ThPTe (P4/nmm)
functional: r²SCAN+SOC
N(E) within ~0.4 eV of EF: 0.236 states/eV per atom

V₂NbN₃ (vanadium niobium nitride) (P6̄m2), neutral N vacancy defect (Va_N) (next to 3 Nb and 3 V), cell size N_atoms = 24
functional: DFT (LDA)
N(E) within ~0.4 eV of EF: 0.396 states/eV per atom

Sr2HfRuO6 (I4/m)
functional: DFT (PBE)
N(E) within ~0.4 eV of EF: 0.283 states/eV per atom
spin polarization near EF: -70.65 %
maximum spin magnetic moment on a single atom: 1.399 Bohr magnetons

HfZr₂SnSe₈ (hafnium zirconium tin selenide) (C2/m)
functional: PBE+D3(BJ)
N(E) within ~0.4 eV of EF: 0.171 states/eV per atom

HfTaSi₄ (hafnium tantalum silicide) (P2₁/m)
functional: DFT (PBEsol)
N(E) within ~0.4 eV of EF: 0.398 states/eV per atom

Ta₃CN₂ (R32)
functional: LDA (VWN)
N(E) within ~0.4 eV of EF: 0.421 states/eV per atom

CoNi3Si8 (Cmmm), Au substituting for Ni (site 1 of 2), 1 in 6
functional: DFT (PBEsol)
N(E) within ~0.4 eV of EF: 0.263 states/eV per atom

Ag₄B₃C (P6̄m2)
functional: DFT (PBEsol)
N(E) within ~0.4 eV of EF: 0.243 states/eV per atom